DFT results

According to PBEsol+SOC, theta-manganese mononitride [I4/mmm] (+3% axial strain in the [110] direction) has a magnetic moment of 0.00 Bohr magnetons per atom.
According to PBEsol+SOC, FeCd2Ag [P4/mmm] (+1% biaxial strain in the (001) plane) has a magnetic moment of 0.62 Bohr magnetons per atom.
At the DFT-LDA level, ScTiMn4 [F-43m] shows a magnetic moment of 0.00 Bohr magnetons per atom.
According to DFT-LDA, Ba2FeInO6 [Fm-3m] (remark: not the ground state) has a magnetic moment of 0.32 Bohr magnetons per atom.
According to DFT (PBEsol), Zn3Pt6CoNi2 [C2/m] (cell parameters taken from Mg3Pt6CoNi2) has a magnetic moment of 0.34 Bohr magnetons per atom.
At the HSE06 hybrid DFT level, NiSc2S4 [C2/m] (remark: not the ground state) shows a magnetic moment of 0.00 Bohr magnetons per atom.
According to LDA+U, BaSr2NiO4 [C2/c] has a magnetic moment of 0.25 Bohr magnetons per atom.
According to PBEsol+SOC, NiWF6 [R-3] has a magnetic moment of 0.02 Bohr magnetons per atom.